{"compound": "ordered CaSe0.25Te0.75", "space_group": "Cmmm, orthorhombic", "method": "r2SCAN", "formation energy [eV per atom]": -2.0}
{"compound": "UGeTe (100) surface", "space_group": "I4/mmm, tetragonal", "system": "8.1 Å film", "method": "PBEsol", "magnetic moment [μB per atom]": 0.7}
{"compound": "Y2Zr2N3", "space_group": "C2/m, monoclinic", "method": "OFR2", "remark": "doubtful: it includes the strain energy of another functional's geometry", "formation energy [eV per atom]": -1.7}
{"compound": "PdNi2Al3 (110) surface", "space_group": "P4/mmm, tetragonal", "system": "8.2 Å film", "method": "LDA", "remark": "doubtful: it includes the strain energy of another functional's geometry", "surface energy [J/m²]": 1.7}
{"compound": "Mn4Fe2Pd2Co3Ni", "space_group": "I4mm", "method": "PBEsol", "magnetic moment [μB per atom]": 2.1}
{"compound": "orthorhombic LaYO3 (100) surface", "system": "9.1 Å film", "method": "HISS", "ionization energy [eV]": 6.6}
{"compound": "TiSb", "space_group": "P213, cubic", "method": "r2SCAN", "density of states within about 0.4 eV of the Fermi level [states/eV per atom]": 0.558}
{"compound": "double perovskite La2ZnRhO6 (010) surface", "system": "5.7 Å film", "method": "r2SCAN", "electron affinity [eV]": 4.8}
{"compound": "In3Ga2PSb4 (100) surface", "space_group": "Imm2, orthorhombic", "system": "8.8 Å film", "method": "LDA", "electron affinity [eV]": 4.1}
{"compound": "CdZn5Te6", "space_group": "P3m1, trigonal", "system": "Vac(Te)^{0} (site 5 of 6), 36-atom cell", "method": "r2SCAN", "mean outward shift of the defect site's first shell of neighbours [Å]": -0.053, "largest shift of a host atom [Å]": 1.142}
{"compound": "HgZn4Se2Te3", "space_group": "R3m, rhombohedral", "method": "HSE06", "lattice constant a [Å]": 4.280, "lattice constant c [Å]": 52.67, "density [g/cm³]": 5.980, "mean distance to the nearest neighbour [Å]": 2.592, "shortest distance between two atoms [Å]": 2.475}
{"compound": "Cu3Sn", "space_group": "P63/mmc", "system": "Ge substituting for Cu, 1 in 18", "method": "r2SCAN+SOC", "remark": "doubtful: it includes the strain energy of another functional's geometry", "substitution energy [eV]": 1.2}